DFT results

ZrO₂ in the polar orthorhombic Pca2_1 phase, film orientation (001), biaxial strain +2%, switching mode uniform, path with polar and spacer layers exchanged
functional: RPA@r2SCAN on r2SCAN+rVV10 geometries
remark: not checked against measurements
ferroelectric switching energy barrier: 47.6 meV per formula unit

magnesium-doped wurtzite ZnO (50% of cation sites), (0001) film biaxially strained by +2%, one Zn₂₄Mg₂₄O₄₈ SQS, P reversal in 48 f.u., lowest path found, path unconstrained
functional: PBEsol
remark: not checked against measurements
ferroelectric switching energy barrier: 45.9 meV per formula unit